Computed values

Within r2SCAN, KCaIrH6 (space group F-43m) is found to have a frequency of the lowest Γ-point optical mode (negative values denote imaginary frequencies) of 128.0 cm⁻¹, an ε_∞ (isotropic average) of 3.484, an isotropically averaged refractive index n(λ → ∞) of 1.867 and a birefringence Δn (n_e − n_o) of 0.000. Within Stillinger-Weber (force field), CdHg3TeSSe2 (space group Amm2) is found to have a frequency of the lowest Γ-point optical mode (negative values denote imaginary frequencies) of 48.32 cm⁻¹. LiCuIn2Te4 (space group I-42m) was studied in r2SCAN, where its frequency of the lowest Γ-point optical mode (negative values denote imaginary frequencies) equals 47.11 cm⁻¹. YPt2Al3 (space group P6/mmm) was studied in BLYP, where its frequency of the lowest Γ-point optical mode (negative values denote imaginary frequencies) equals 81.90 cm⁻¹. Within PBEsol, Ag5Sn (space group R32) (+2.4% biaxial strain in the (10-10) plane) is found to have a frequency of the lowest Γ-point optical mode (negative values denote imaginary frequencies) of 53.76 cm⁻¹. Within PET-OMAD-S (machine-learned potential), CaMgAl4 (space group F-43m) is found to have a frequency of the lowest Γ-point optical mode (negative values denote imaginary frequencies) of 111.4 cm⁻¹. Within HISS, Rb2GaH5 (space group I4mm) is found to have a frequency of the lowest Γ-point optical mode (negative values denote imaginary frequencies) of -376.1 cm⁻¹. SnGeSi (space group P3m1) was studied in PET-OMat-S (machine-learned potential), where its frequency of the lowest Γ-point optical mode (negative values denote imaginary frequencies) equals 33.05 cm⁻¹. Within r2SCAN, BeO (space group P42/mnm) (+4.5% biaxial strain in the (110) plane) is found to have a frequency of the lowest Γ-point optical mode (negative values denote imaginary frequencies) of 202.5 cm⁻¹, an ε_∞ (isotropic average) of 2.907 and an isotropically averaged refractive index n(λ → ∞) of 1.705. Experimentally, unstrained BeO (P63mc) has an electronic permittivity of 2.9 (from n squared). Experimentally, unstrained BeO (hexagonal, P63mc) has a refractive index of 1.719 (293 K). Y2CuAl3 (space group Cm) was studied in MACE-MPA-0 (machine-learned potential), where its frequency of the lowest Γ-point optical mode (negative values denote imaginary frequencies) equals 70.33 cm⁻¹. Within PBEsol, rhombohedral Ni3C is found to have a frequency of the lowest Γ-point optical mode (negative values denote imaginary frequencies) of 137.9 cm⁻¹. Li3PSe3S (space group Cm) was studied in r2SCAN, where its frequency of the lowest Γ-point optical mode (negative values denote imaginary frequencies) equals 64.18 cm⁻¹, its ε_∞ (isotropic average) equals 4.501 and its isotropically averaged refractive index n(λ → ∞) equals 2.122.